Calculated properties

* exchange reaction TaCl5(g) + Ga(CH3)3(g) → Ta(CH3)Cl4(g) + Ga(CH3)2Cl(g): CCSD(T)//ωB97X-D3(BJ) (remark: not checked against measurements) reaction enthalpy at 298 K -19.7 kJ/mol
* the gas-phase protolysis GeH2(NH2)2 + NH3 → GeH(NH2)3 + H2: PW6B95-D3(BJ)//ωB97X-D3(BJ) reaction enthalpy at 298 K -12.3 kJ/mol
* protonolysis reaction W(CH3)5(OH)(g) + H2O(g) → W(CH3)4(OH)2(g) + CH4(g): PBE0-D3(BJ)//ωB97X-D3(BJ) (remark: the same calculation in ωB97M-V missed its lab check on transition metals' reaction enthalpies) reaction enthalpy at 298 K -122.6 kJ/mol
* protonolysis reaction TaBr5(g) + CH3SH(g) → Ta(CH3S)Br4(g) + HBr(g): ωB97M-V//ωB97X-D3(BJ) (remark: this method missed its lab check on transition metals' reaction enthalpies) reaction enthalpy at 298 K 16.5 kJ/mol, Gibbs energy of reaction at 100 °C and 1 bar 21.6 kJ/mol, Gibbs energy of reaction at 200 °C and 1 bar 22.9 kJ/mol, Gibbs energy of reaction at 300 °C and 1 bar 24.1 kJ/mol, Gibbs energy of reaction at 400 °C and 1 bar 25.2 kJ/mol
* the gas-phase oxidative addition Ir(CH2CHCH2)(CO)2 + CH4 → IrH(CH2CHCH2)(CH3)(CO)2: r²SCAN-D4//ωB97X-D3(BJ) (remark: the same calculation in ωB97M-V missed its lab check on transition metals' reaction enthalpies) reaction enthalpy at 298 K 44.9 kJ/mol
* protonolysis reaction Hf(CH3O)I3(g) + CH3OH(g) → Hf(CH3O)2I2(g) + HI(g): CCSD(T)//ωB97X-D3(BJ) (remark: the same calculation in ωB97M-V missed its lab check on transition metals' reaction enthalpies) reaction enthalpy at 298 K -7.7 kJ/mol
* exchange reaction Ti(CH3)2Br2(g) + Al(CH3)3(g) → Ti(CH3)3Br(g) + Al(CH3)2Br(g): PBE0-D3(BJ)//ωB97X-D3(BJ) (remark: not checked against measurements) reaction enthalpy at 298 K 19.5 kJ/mol
* exchange reaction MoH3Cl2(g) + BH3(g) → MoH4Cl(g) + BH2Cl(g): ωB97M-V//ωB97X-D3(BJ) (remark: not checked against measurements) reaction enthalpy at 298 K 52.6 kJ/mol, Gibbs energy of reaction at 100 °C and 1 bar 47.0 kJ/mol, Gibbs energy of reaction at 200 °C and 1 bar 45.4 kJ/mol, Gibbs energy of reaction at 300 °C and 1 bar 43.7 kJ/mol, Gibbs energy of reaction at 400 °C and 1 bar 42.0 kJ/mol
* insertion channel of the gas-phase SiHCl + TaI5 reaction leading to Ta(SiHClI)I4: PW6B95-D3(BJ)//ωB97X-D3(BJ) (remark: the same calculation in ωB97M-V missed its lab check on transition metals' reaction enthalpies; the bond is only partly broken in the product) reaction enthalpy at 298 K -202.6 kJ/mol
* gas-phase ligand exchange MoOCl4 + Al(N(CH3)2)3 → MoO(N(CH3)2)Cl3 + Al(N(CH3)2)2Cl: r²SCAN-D4//ωB97X-D3(BJ) (remark: not checked against measurements) reaction enthalpy at 298 K -119.1 kJ/mol
* gas-phase abstraction pathway from ReF6 + SiCl3 to ReF5 + SiCl3F: CCSD(T)//ωB97X-D3(BJ) (remark: the same calculation in ωB97M-V missed its lab check on transition metals' reaction enthalpies; strong spin-orbit coupling is left out) reaction enthalpy at 298 K -287.1 kJ/mol
* gas-phase abstraction Cu(P(CH3)3)(acac) + O → Cu(CH3C(O)CHC(CH2)O)(P(CH3)3) + OH, acac: acetylacetonate: PBE0-D3(BJ)//ωB97X-D3(BJ) (remark: the same calculation in ωB97M-V missed its lab check on transition metals' reaction enthalpies) reaction enthalpy at 298 K -42.8 kJ/mol